Calculated properties

1. amorphous InGaZnO4 (cooled at 3 K/ps), O atom (bonded to 2 In and 1 Ga; 2.75 Å from the defect) at interstitial H (charge +1; as a hydroxyl; nearest metals Zn at 2.4 Å, Zn at 2.4 Å, In at 2.5 Å, Ga at 2.6 Å and Ga at 2.9 Å): LAK on r²SCAN geometries (remark: such values missed their lab check; a learned potential made the glass; includes a lasting rearrangement of the glass) quadrupole coupling C_Q of ¹⁷O 4.53 MHz